crystal  symmetry  system  measured  method  calculated energy gap [eV]
Al8NP7  P-4m2  P = 1.5 GPa  -  TPSSh  1.48
VGeS4  I4_1md  -  -  r2SCAN+D3(BJ)  0.00
Nb2CSi  P6_3/mmc  -  -  HSE06  0.00
hafnium nitride bromide  Pmmn  -  -  LAK  2.78
Cu2Sn  P-3m1  -  -  HSE06  0.00
Hg2PI2  P-1  -  -  DD-PBE0  2.21
rhombohedral antimony  R-3m  (11-20) in-plane biaxial strain of +0.5%  unstrained Sb (amorphous): band gap 0.1 eV  HSE12  0.00
NiCu2Sn2  P-6m2  -  -  HSE12s  0.00
Ga5As2Sb3  Imm2  constrained to the Al5As2Sb3 lattice  -  GW (G₀W₀@r2SCAN)  0.73
CsRbAg2Se2  P4mm  constrained to the CsRbNa2Se2 lattice  -  DD-RSH-CAM  2.07
Mo3GaC2  P6_3/mmc  -  -  HSE06  0.00
KBaSrO6I  R3  -  -  SCAN+rVV10  2.70